Crystal & Space group & Case & Functional & Remark & Result \\
\hline
CuIn$_2$BiSe$_2$ & I-4m2, #119 & - & r2SCAN & - & average volume per atom 28.9 Å^3/atom \\
RuCuAl$_2$ & Cm, #8 & - & PBEsol & - & average distance from the Ru site to its 13 nearest neighbors 2.722 Å \\
PbSn$_5$Se$_6$ & C2/m, #12 & +1.2% shear strain between [001] and [010] & HSE06 & - & computed band gap 0.00 eV \\
Cd4SSeTe2 & R3m & - & mBEEF & doubtful: it includes the strain energy of another functional's geometry & enthalpy of formation -0.60 eV atom⁻¹ \\
Cu$_6$Ga$_2$N & Fm-3m, #225 & - & LDA & - & enthalpy of formation 0.10 eV atom⁻¹ \\
ordered Rb$_{0.5}$K$_{0.5}$BiF$_4$ & C2/m, #12 & - & PBEsol & - & lowest optical-branch frequency at the BZ center (negative for an imaginary mode) 45.09 1/cm; mean high-frequency relative permittivity 2.722; polarization-averaged long-wavelength refractive index 1.650 \\
Ga$_2$GeTe & I-42d, #122 & +2% biaxial strain in the (001) plane & r2SCAN & - & a-axis length 6.081 Å; cell length c 11.73 Å; ρ 5.200 g/cc; average nearest-neighbor distance 2.533 Å; shortest Ga–neighbor distance in the first coordination shell 2.454 Å; first-shell Ga bond distance (max.) 2.770 Å \\
LaYAg$_2$ & Amm2, #38 & - & WC & doubtful: it includes the strain energy of another functional's geometry & enthalpy of formation -0.27 eV atom⁻¹ \\
Hg$_3$BeSe$_2$Te$_2$ & Pmm2, #25 & - & PET-OMat-S (machine-learned potential) & - & lowest optical-branch frequency at the BZ center (negative for an imaginary mode) 17.59 1/cm \\
AgTlSSe & I212121 & - & MACE-MPA-0 (machine-learned potential) & - & lowest optical-branch frequency at the BZ center (negative for an imaginary mode) 36.76 1/cm \\
AgTaW2Mo4 & P4/mmm & - & EAM (force field) & - & lowest optical-branch frequency at the BZ center (negative for an imaginary mode) 112.5 1/cm \\
V$_4$CN$_3$ & P2/m, #10 & on the lattice of Nb4CN3 & r2SCAN+SOC & - & near-Fermi-level density of states (DOS, window half-width ≈ 0.2 eV) 0.718 states/eV per atom \\